Simulation summary

r²SCAN+D3(BJ) gives neutral Va$_{O}$ (next to 1 Al) in Sr$_{4}$MoAlO$_{8}$ in Cmmm (28-atom cell, μ$_{i}$ = μ$_{i}$(pure element)) (remark: doubtful: it includes the strain energy of another functional's geometry) a formation energy of 5.09 eV. r²SCAN+rVV10 predicts that a neutral As vacancy (site 2 of 6) in In2GaAl3As6 in P3m1 (36-atom cell, from the pure elements) (remark: doubtful: it includes the strain energy of another functional's geometry) has a formation energy of 2.63 eV. SevenNet-0 (machine-learned potential) gives neutral H$_{i}$ in Ru$_{2}$PtNiAl$_{4}$ in R$\bar{3}$m (32-atom cell, μ$_{i}$ = μ$_{i}$(pure element)) a formation energy of 0.47 eV. DFT-PBEsol gives a neutral vacancy on the La sublattice (VLa) in Br6 K2 La1 Rb1 in R3 (40-atom cell, from the pure elements) a formation energy of 10.89 eV.